Simulation summary

| crystal | space group | case | functional | remark | result |
|---|---|---|---|---|---|
| H2S adsorbed on the clean W(110) surface | - | molecular adsorbate, areal density 0.88 nm⁻² | rev-vdW-DF2 | at best metastable, as a reacted form is lower in r2SCAN+rVV10 | shortest bond from adsorbate S to surface W 2.45 Å |
| bare Ru(0001) | - | dicarbonyl(cyclopentadienyl)cobalt adsorbed on a full inhibitor layer of butanethiol (bound by BuSH → C4H9S* + ½ H2; 5.7 per nm²), less one molecule per cell,, 1.57 nm² cell, gas at 10 Pa | transition-state theory on r2SCAN+rVV10 | not checked against measurements; it binds more strongly between the inhibitors; rates may be too high at low temperature; with estimated vibrations | log10 of the equilibrium fractional coverage by the intact molecule, ignoring reactions (250 °C) -7.8 |
| Er-doped zinc-blende GaN (25% of cations replaced) | - | relaxed lattice parameters and positions (zero stress), one Ga36Er12N48 SQS, no configurational averaging | r2SCAN meta-GGA | not checked against measurements | energy relative to the wurtzite phase 71.5 meV per formula unit |
| NbAs | I41md | free-standing 0.59 nm thick (001) film, 4 atomic layers, unlike faces with the top one Nb-terminated, with 8.3 Cl atoms/nm² adsorbed in an ordered layer on the top face, 300 K, current along the more conductive in-plane <100> axis | r2SCAN meta-GGA | not checked against measurements | ballistic conductance per width (Fermi level shifted by -0.2 eV) 6.11 G₀/nm; ballistic conductance per width (Fermi level shifted by -0.1 eV) 5.82 G₀/nm; ballistic conductance per width (Fermi level shifted by +0.1 eV) 5.48 G₀/nm; ballistic conductance per width (Fermi level shifted by +0.2 eV) 4.42 G₀/nm |
| the aqueous conversion of [Hg(C2H3N3)(H2O)5]²⁺ (octahedral, singlet, ligand bound by 1 ring N, protonated at ring N) to [Hg(C2H3N3)(H2O)4]²⁺ (trigonal bipyramidal, singlet, ligand bound by 1 ring N, protonated at ring N) | - | balanced by liquid water; ligand, in any protonation state: 1,2,4-triazole | ωB97M-V/SMD//B3LYP-D4 with no outer waters | not checked against measurements | standard Gibbs energy change at 25 °C -1.3 kJ/mol |
| θ-alumina | - | aluminum–oxygen divacancy, charge +2, spin 3/2, on the Al site with 4 O at a mean 1.77 Å and the O site with 3 Al at a mean 1.83 Å, about Cs symmetry, nucleus: Al with 4 O at 1.76 to 1.79 Å, 5.98 Å from the atom with the most spin, mean of 2 alike | r2SCAN on HSE06 geometries | the ground state is unsure | quadrupole coupling eQVzz/h of ²⁷Al -6.76 MHz; net spin on the atom (in its Voronoi cell) -0.003 electrons |
| low-cristobalite SiO2(101) with 4.9 single silanol groups per square nanometre | - | reaction O-SiMe3* + Hf(NEtMe)4 → O-Hf(NEtMe)3* + SiMe3(NEtMe) (inhibitor's displacement; following O-H* + SiMe3(NMe2) → O-SiMe3* + HNMe2; the grafted Si is bonded to one O of the surface), lateral cell area of 1.63 nm² | r2SCAN+rVV10 | not checked against measurements | adsorption energy before reaction (negative if bound) -1.14 eV; reaction energy (from the separated reactants to the separated products, at the best site found) -1.05 eV |
| HF2⁻ attack on a Ge(SiH3)(OH)2-SiH3 cluster representing SiGe with Ge–Si bond rupture in aqueous medium | - | associative pathway, 3 additional explicit waters, etchant concentration 1 mol/L | DLPNO-CCSD(T)/CBS//B3LYP-D4 plus ωB97M-V/SMD solvation | this method missed its lab check; the change with temperature is unreliable; ωB97M-V's barriers for Ge and SiGe are far above those from measured etch rates | log10 of the Eyring rate per bond in s⁻¹ (80 °C, 1 mol/L of etchant) -10.6 |
| low-density amorphous structure of InGaZnO4 at 4.75 grams per cubic centimetre | - | O atom (bonded to 1 In, 1 Ga and 1 Zn; 3.60 Å from the defect) at interstitial H (charge -1; as a hydroxyl; nearest metals Zn at 2.6 Å, In at 2.8 Å, In at 2.8 Å, Zn at 2.9 Å and Zn at 3.1 Å) | HSE06 on r2SCAN geometries | such values missed their lab check; a learned potential made the glass; it may ionize in a larger cell; metals trap two of the electrons, and in HSE06 such forms are almost never as stable as charge +1; the sign means little, as η is near 1 | quadrupole coupling C_Q of ¹⁷O -4.95 MHz |
| polar orthorhombic (Pca21) HfO2 with Sc on 12.5% of the cation sites and F on 6.25% of the anion sites | - | relaxed lattice parameters and positions (zero stress), one Hf28Sc4O60F4 SQS, no configurational averaging | DFT (PBEsol) | not checked against measurements | mean optical permittivity 4.97 |
| two-atom system of uncharged Sc and Se in free space | - | most stable electronic state found | scalar-relativistic r2SCAN | - | highest occupied orbital energy (1.2 Å apart) -2.43 eV; highest occupied orbital energy (1.3 Å apart) -3.20 eV; highest occupied orbital energy (1.4 Å apart) -2.69 eV; highest occupied orbital energy (1.5 Å apart) -3.89 eV; highest occupied orbital energy (1.6 Å apart) -3.85 eV; highest occupied orbital energy (1.8 Å apart) -3.98 eV |
| bare RuAl(110) | - | surface Ru atom (bonded to H, 6 Al and 4 Ru; level with the adsorbate-free surface's top heavy atom) beside reacted (benzene)(1,3-cyclohexadiene)ruthenium (split into C12H13Ru (on Al and Ru) and H (on Ru)), coverage 1.00 per nm² | r2SCAN on r2SCAN+rVV10 geometries | other products may be lower | Bader charge of Ru (ground state) -1.64 e; Bader charge of Ru (with the core hole, counting its charge) -1.51 e |
| Si–Si cleavage step in silicon wet etching by aqueous OH⁻ with N(CH3)4⁺ (cluster model Si(OH)3-SiH3) | - | 3 additional explicit water molecules, 1 M preassociated etchant, associative pathway | ωB97M-V/SMD//B3LYP-D4 | this method missed its lab check | Gibbs energy of the product complex relative to the separated reactants (25 °C) -130.3 kJ/mol |
| O2 on an unsupported h-BN monolayer | - | molecular adsorbate, areal density 0.74 nm⁻² | HSE06-D3//r2SCAN+rVV10 | not checked against measurements | adsorption energy (negative if bound) -0.09 eV |
| two-atom system of uncharged B and S in free space | - | most stable electronic state found within the spin-unrestricted approach | scalar-relativistic r2SCAN | - | expectation value of S² (0.7 Å apart) 0.75; expectation value of S² (0.8 Å apart) 0.75; expectation value of S² (0.9 Å apart) 0.75; expectation value of S² (1 Å apart) 0.76; expectation value of S² (1.1 Å apart) 0.76; expectation value of S² (1.2 Å apart) 0.76 |
| aqueous equilibrium [Cu(C2O4)(H2O)]⁻ + C2O4²⁻ ⇌ [Cu(C2O4)2]³⁻ + H2O | - | ligand, in any protonation state: oxalate | r2SCAN-D4/SMD//B3LYP-D4 with no outer waters | the same calculation in ωB97M-V/SMD missed its lab check; the method's mean absolute error on like measurements is 8.8 log units | log10 of the binding constant at 25 °C 4.1 |
| Ni2Al3 | P-3m1 | Ti on Al's site, the 2d Al site | DFT (PBEsol) | not checked against measurements | formation energy relative to that of Ti's most stable site (extreme Ni-rich limit, where a native defect costs no energy) 0.37 eV; formation energy relative to that of Ti's most stable site (extreme Al-rich limit, where a native defect costs no energy) 0.98 eV; formation energy relative to that of Ti's most stable site (chemical potentials midway between their two extremes) 0.67 eV |
| pristine rutile SnO2(110) | - | - | PBEsol ΔSCF on r2SCAN+rVV10 geometries | its lab check passed, but had no case like this | core-level O 1s binding energy (interior line, about 6 Å deep, from the vacuum level, calibrated to one measured line) 536.83 eV |
| reaction chain-C6* → 2 CCC* on Ru/Si-terminated CsCl-type RuSi(110) | - | chain-C6: a chain of bare carbon atoms | r2SCAN+rVV10//rev-vdW-DF2 | not checked against measurements | reaction energy (each species adsorbed separately) 0.48 eV |
| polar orthorhombic (Pca21) HfO2 with Dy on 6.25% of the cation sites and compensating vacancies on 1.56% of the O sites | - | relaxed lattice parameters and positions (zero stress), one Hf30Dy2O63 SQS, no configurational averaging | r2SCAN meta-GGA | not checked against measurements | lattice constant a 5.264 Å; lattice constant b 5.047 Å; lattice constant c 5.089 Å |
| MnP-type palladium monogermanide | Pnma, No. 62 | structure optimized with r2SCAN, axes chosen so that c > a > b | r2SCAN + Boltzmann transport with a constant mean free path | this method missed its lab check; a component's sign depends on the scattering that is assumed; the bands' parts of the mean Hall coefficient nearly cancel, so unequal scattering could change even its sign | ordinary weak-field Hall coefficient at 295 K (negative if electron-like) (field along a) -0.480 ×10⁻¹⁰ m³/C; ordinary weak-field Hall coefficient at 295 K (negative if electron-like) (field along b) -3.05 ×10⁻¹⁰ m³/C; ordinary weak-field Hall coefficient at 295 K (negative if electron-like) (field along c) -0.079 ×10⁻¹⁰ m³/C; ordinary weak-field Hall coefficient at 295 K (negative if electron-like) (averaged over directions) -1.20 ×10⁻¹⁰ m³/C |
| CH3NH2 adsorbate on the Si termination of hexagonal MoSi2(10-11) | - | - | detailed balance with unit sticking on r2SCAN+rVV10//rev-vdW-DF2 | the same calculation in rev-vdW-DF2 missed its lab check on binding energies | log10 of the desorption rate constant in s⁻¹ (200 °C) 2.7; log10 of the desorption rate constant in s⁻¹ (300 °C) 5.2; log10 of the desorption rate constant in s⁻¹ (400 °C) 6.9 |
| otherwise H-covered Si(001) with a (2×1) reconstruction | - | reaction SbH3(g) → SbH2* + H* (dissociative adsorption) at the two atoms of one dimer (bare Ge and bare Ge), lateral cell area of 2.36 nm² | transition-state theory on HSE06-D3(BJ)//r2SCAN+rVV10 with a CCSD(T) cluster correction | r2SCAN+rVV10 missed its lab check on barriers | log10 of the rate constant of crossing the barrier in s⁻¹ (from the adsorbed state, 800 °C) 9.3; log10 of the rate constant of crossing the barrier in s⁻¹ (from the adsorbed state, 1000 °C) 9.7 |
| hydroxylated monoclinic ZrO2(-111), with 4.5 bridging OH per nm² | - | reaction O-H* + Zr(NMe2)4 → O-Zr(NMe2)3* + HNMe2 (first ligand exchange), 1.33 nm² cell | HSE06-D3(BJ)//r2SCAN+rVV10 | r2SCAN+rVV10 missed its lab check on barriers; a higher saddle may lie on the way; a lower path may exist | activation barrier (from the adsorbed state) 0.36 eV; transition-state energy (relative to the separated reactants) -2.89 eV; reverse barrier (from the adsorbed products) 0.79 eV; overall barrier (largest rise from any state to a later one, desorption included) 0.64 eV |
| gas-phase protolysis Pt(MeCp)(CH3)3 + HI → Pt(CH3)3I + MeCpH | - | MeCpH: 1-methylcyclopentadiene | ωB97X-D3(BJ) | - | Pt-C distance (reacting bond in the first reactant) 2.31 Å; Pt-C Mayer bond order (reacting bond in the first reactant) 1.36; Hirshfeld charge on the Pt in the first reactant 0.49 e; H-I distance (reacting bond in the second reactant) 1.61 Å; H-I Mayer bond order (reacting bond in the second reactant) 0.99 |
| otherwise H-saturated 4H-SiC(000-1) | - | reaction N2(g) → N2* (addition to dangling bonds; one N atom bonds to each site) at two neighbouring top atoms (bare C and bare C), lateral cell area of 0.98 nm² | transition-state theory on RPBE//r2SCAN+rVV10 | r2SCAN+rVV10 missed its lab check on barriers; a spin crossing wasn't calculated; its electronic state is in doubt | log10 of the rate of crossing the barrier in s⁻¹ (from the gas at 1 Torr, per free site, 1100 °C) 0.1; log10 of the rate of crossing the barrier in s⁻¹ (from the gas at 1 Torr, per free site, 1350 °C) 0.7; log10 of the rate of crossing the barrier in s⁻¹ (from the gas at 1 Torr, per free site, 1600 °C) 1.1 |
| Cl at the Σ5 (001) twist GB in fcc Cu | - | solute coverage of one atom per 0.64 nm² | RPBE | only its sign in r2SCAN was checked against measurements | Rice-Wang change in the work of separation per solute atom (negative if embrittling) (solute at its most stable site on either fracture surface) -2.77 eV |
| dissociative ionization of gas-phase TaOCl by electron impact to give TaO⁺ + Cl + 2e⁻ | - | - | PBE0-D3(BJ)//ωB97X-D3(BJ) | not checked against measurements; a ground state's spin is unsure; lacks the spin-orbit correction | thermochemical threshold energy at 0 K 12.41 eV |
| one Na atom on suspended single-layer 1H-MoSe2 with one O substituting for Se on the upper side | - | relaxed adsorption configuration, approached from below | r2SCAN+rVV10 | the spin state depends on the k-mesh | Hirshfeld moment of Na 0.00 μB; net spin moment 1 μB |
| vapor-phase conversion of RhCl(PF3)2 into RhH(SiH3)Cl(PF3)2 via SiH4 oxidative addition | - | - | ωB97X-D3(BJ) | - | Si-H distance (broken bond, in the product) 2.03 Å; Si-H Mayer bond order (broken bond, in the product) 0.22; Rh-Si distance (new bond in the product) 2.30 Å; Rh-Si Mayer bond order (new bond in the product) 0.95; Rh-H distance (new bond in the product) 1.57 Å; Rh-H Mayer bond order (new bond in the product) 0.73 |
| the reaction BN* → B* + N* on Al/Ni-terminated NiAl(110) | - | - | r2SCAN+rVV10//rev-vdW-DF2 | the same calculation in rev-vdW-DF2 missed its lab check | activation barrier from the adsorbed reactant 1.82 eV |
| wurtzite AlN | P63mc | Cl on N's site, charge -1, spin 1/2, about Cs symmetry | r2SCAN on HSE06 geometries | - | net spin on all the Al atoms 0.66 electrons; net spin on all the Cl atoms 0.07 electrons; net spin on all the N atoms 0.27 electrons |